r2SCAN+rVV10 run on bare Cu(111) surface, surface Cu atom (bonded to 9 Cu, and to B of the adsorbate; level with the adsorbate-free surface's top heavy atom; one of 3 alike) beside reacted BI3 (split into BI (on Cu) and 2 × I (on Cu)), surface concentration Γ = 1.14 nm⁻² (remark: other products may be lower) finished: minimum bond distance r_min(Cu–Cu) = 2.49 Å, maximum bond distance r_max(Cu–Cu) = 2.55 Å, copper–boron bond distance to the adsorbate = 2.00 Å